Calculated properties

Y2CoRuSi2 (P-4m2)
functional: r²SCAN
calculated bandgap energy: 0.0 eV

TiAgAu2 (No. 123)
functional: r²SCAN
unscreened plasma frequency: 5.68 eV
Fermi-surface rms average of vF: 6.27 ×10⁵ m/s
resistivity–mean free path product (ρλ): 10.4 ×10⁻¹⁶ Ω m²
ħω_p,min: 5.22 eV
max. plasma freq.: 5.90 eV
ρ × λ (best axis): 9.53 ×10⁻¹⁶ Ω m²

SrCaTi2O6 (No. 26)
functional: r²SCAN
conduction-band effective mass: 1.00 m₀

Ra2LuRuO6 (No. 225)
functional: r²SCAN
⟨q_Bader⟩(Ra): 1.62 e
⟨q_Bader⟩(Lu): 2.17 e
⟨q_Bader⟩(Ru): 2.10 e
⟨q_Bader⟩(O): -1.25 e

Y2Ir3PtGe4 (P-4m2)
functional: r²SCAN
⟨q_Bader⟩(Y): 1.82 e
⟨q_Bader⟩(Ir): -1.30 e
⟨q_Bader⟩(Pt): -0.89 e
⟨q_Bader⟩(Ge): 0.29 e

BaPtAu3 (No. 194)
functional: r²SCAN
per-atom electron population of the occupied Ba(5p) states: 6.0
mean energy of the filled barium 5p states measured from the Fermi level: -13.66 eV
per-atom electron population of the occupied Pt(5d) states: 9.2
mean energy of the filled platinum 5d states measured from the Fermi level: -2.65 eV
per-atom electron population of the occupied Au(5d) states: 9.8
mean energy of the filled gold 5d states measured from the Fermi level: -4.34 eV

C6H15F4NS (No. 2)
functional: r2SCAN+rVV10 shifted to the HSE06 gap
long-wavelength index of refraction: 1.61
high-frequency dielectric constant ε∞: 2.59
refractive index at 589 nm: 1.63
Δn (long-wavelength limit): 0.139
birefringence at 589 nm: 0.164
Abbe value: 41

AcGaOS2 (Pbcm)
functional: r²SCAN
average volume of gallium atoms by Bader partitioning: 10.2 Å^3
average volume of actinium atoms by Bader partitioning: 22.7 Å^3
average volume of oxygen atoms by Bader partitioning: 13.4 Å^3
average volume of sulfur atoms by Bader partitioning: 26.4 Å^3